Formula & Symmetry & Theory & Formation energy [eV per atom] \\
\hline
ZrCoNiIn & #216 & DFT-r2SCAN & -0.39 \\
Ti$_3$Ni$_7$P$_4$ & #12 & DFT-r2SCAN & -0.87 \\
Zr$_6$CuAg & #139 & DFT-r2SCAN & -0.04 \\
Ca$_3$AgSn$_{12}$ & #123 & DFT-r2SCAN & -0.19 \\
YSc$_2$Ir & #62 & DFT-r2SCAN & -0.62 \\
Ca5Rh2Bi & I4/mcm & DFT-r2SCAN & -0.59 \\
ordered Ba$_3$In$_{0.5}$Ga$_{0.5}$ & #139 & DFT-r2SCAN & -0.26 \\
PdPtCuIn & Pmmm & DFT-r2SCAN & -0.43 \\
AgSbSe$_3$ & #12 & r²SCAN+rVV10 & -0.13 \\
Cu$_5$Au$_4$Al & #2 & DFT-r2SCAN & -0.12 \\
Mg$_2$RhIn$_3$ & #194 & DFT-r2SCAN & -0.18 \\
Rb$_2$TiMoN$_4$ & #82 & DFT-r2SCAN & -0.91 \\
MgHf$_2$C & #166 & DFT-r2SCAN & -0.55 \\
InNpCl5 & C2/c & r²SCAN+U & -1.75 \\
La6FeSn2 & P-62m & DFT-r2SCAN & -0.47 \\
La3NiSn3Ge2 & P-62m & DFT-r2SCAN & -0.70 \\
PtAsP & #14 & DFT-r2SCAN & -0.64 \\
BiMgF$_6$ & #163 & DFT-r2SCAN & -2.76 \\
Ca$_2$RhGa$_6$ & #12 & DFT-r2SCAN & -0.54 \\
SrRhGa$_2$ & #166 & DFT-r2SCAN & -0.64 \\
Pd$_6$AgAs & #12 & DFT-r2SCAN & -0.17 \\
TaPtAl & #107 & DFT-r2SCAN & -0.73 \\
CsTlHfCl$_6$ & #163 & r²SCAN+rVV10 & -2.04 \\
Sr6Co2RuO12 & C2/m & r²SCAN+U & -2.38 \\
AgIO$_2$F$_2$ & #63 & r²SCAN+rVV10 & -0.92 \\
Sr$_2$MgPt & #63 & DFT-r2SCAN & -0.52 \\
MgCo2Sn4 & R-3m & DFT-r2SCAN & 0.02 \\
Sr$_5$Zn$_5$Ga$_2$ & #12 & DFT-r2SCAN & -0.25 \\
MgAg2Al & Fm-3m & DFT-r2SCAN & -0.16 \\
Cs$_2$(UO$_2$)$_2$(SeO$_4$)$_3$ & #113 & DFT-r2SCAN & -1.88 \\
PdReCl6 & C2/m & r²SCAN+rVV10 & -0.79 \\
Zr$_2$Pt$_2$GaSb & #122 & DFT-r2SCAN & -1.14 \\